{"compound": "Ir(111), with a quarter layer of O in fcc hollows (2×2)", "system": "surface Ir atom (bonded to O and 9 Ir, and to C of the adsorbate; 1.0 Å below the adsorbate-free surface's top heavy atom) beside intact adsorbed COS, coverage 0.98 per nm²", "method": "PBEsol ΔSCF on r²SCAN+rVV10 geometries", "remark": "its lab check passed, but had no case like this; at best metastable, as a reacted form is lower", "binding energy E_b of the iridium 4f7/2 level with respect to the Fermi energy after calibration to one experimental line [eV]": 60.80, "Ir 4f7/2 core-level shift with respect to the substrate line [eV]": -0.01}